DFT results

crystal  space group  system  theory  remark  ΔEf [eV/atom]
MnFe3Ni  R3m  -  r²SCAN  doubtful: it includes the strain energy of another functional's geometry  0.33
Ti5WGe2Si2  Cmmm  -  optB88-vdW  doubtful: it includes the strain energy of another functional's geometry  -0.30
monoclinic CoVO4  C2/m  -  HSE06  doubtful: it includes the strain energy of another functional's geometry  -1.90
Sr2Rh  Fm-3m  -  SevenNet-l3i5 (machine-learned potential)  -  -0.15
rhombohedral Mg3TiRh4  R-3m  -  mBEEF  doubtful: it includes the strain energy of another functional's geometry  -0.77
Ru3Pd3Al2Ga4  C2/m  -  PET-OMAD-S (machine-learned potential)  -  -0.64
tetragonal Zr4TaNbSi4  P4/m  -  MS-B86bl  -  -0.84
In4AlN5  Cm  -  PBEsol  -  -0.25
tetragonal IrIn2O6  P42/mnm  -  MACE-MPA-0 (machine-learned potential)  -  -1.27
tetragonal Ta2VSi2  P4/mbm  -  r²SCAN  -  -0.58
hexagonal Mg3NiIn3Ge2  P-62m  -  OFR2  doubtful: it includes the strain energy of another functional's geometry  -0.12
monoclinic TiReMoS3Se3  Cm  -  rVV10  -  -0.79
monoclinic Hf6B3N2  C2/m  -  MS-B86bl  doubtful: it includes the strain energy of another functional's geometry  -0.94
monoclinic Ti4TaAl5  P2/m  -  optB88-vdW  doubtful: it includes the strain energy of another functional's geometry  -0.38
monoclinic Mg3ZnHgSTe4  Cm  -  PBEsol  -  -0.62
orthorhombic TaPdTe5  Cmcm  -  HSE06+D3(BJ)  doubtful: it includes the strain energy of another functional's geometry  -0.38
rhombohedral Cs3KHf4Te8  R3m  -  PET-OMat-S (machine-learned potential)  -  -0.86
ReTe2  Pa-3  -  vdW-DF2  doubtful: it includes the strain energy of another functional's geometry  0.64
Ca2IrZn6  P-3m1  -  PET-OMat-S (machine-learned potential)  -  -0.30
HfTiSSe3  C2/m  sheet, 1 layer  r2SCAN+D3(BJ)  -  -1.40
hexagonal Ba5As3  P63/mcm  -  r²SCAN  -  -1.25
monoclinic BiSbSeTe2  Cm  -  LDA  doubtful: it includes the strain energy of another functional's geometry  -0.19
Co3Pt2Cu7  P2/m  -  r²SCAN  -  -0.02
K2Au2ZrTe4  C222  -  r²SCAN  -  -0.87